{"formula": "Rb2Mg2PSb", "sg": "P4mm", "xc": "BLYP", "volume [Å³ per atom]": 32.7}
{"formula": "LaIrNi", "sg": "Imma", "xc": "LDA", "volume [Å³ per atom]": 16.8}
{"formula": "2H-SnS2", "case": "at 1.5 GPa", "xc": "r2SCAN+rVV10", "volume [Å³ per atom]": 22.0}
{"formula": "rhombohedral In4NAs2P", "sg": "R3m", "xc": "PET-OMat-S (machine-learned potential)", "volume [Å³ per atom]": 25.3}
{"formula": "monoclinic Ca2N2H", "sg": "C2/c", "xc": "AM05", "volume [Å³ per atom]": 14.7}
{"formula": "HfNb2", "sg": "P-62m", "xc": "GAM", "volume [Å³ per atom]": 19.9}
{"formula": "tetragonal ZrPd2Au", "sg": "I4/mmm", "case": "at 20 GPa", "xc": "PET-OMat-S (machine-learned potential)", "volume [Å³ per atom]": 15.5}
{"formula": "orthorhombic PdMn3B2", "sg": "Fmm2", "xc": "PBEsol", "volume [Å³ per atom]": 9.5}
{"formula": "hexagonal TiMoCAs", "sg": "P-6m2", "xc": "SCAN", "volume [Å³ per atom]": 13.0}
{"formula": "triclinic Ga2Al2TeSe5", "sg": "P1", "xc": "r2SCAN", "volume [Å³ per atom]": 26.9}
{"formula": "Al5P2As3", "sg": "Cm", "case": "at 6 GPa", "xc": "r2SCAN+rVV10", "volume [Å³ per atom]": 20.4}
{"formula": "monoclinic ZnTeO4", "sg": "P2/c", "case": "+1.2% biaxial strain parallel to (010)", "xc": "MACE-MPA-0 (machine-learned potential)", "volume [Å³ per atom]": 11.9}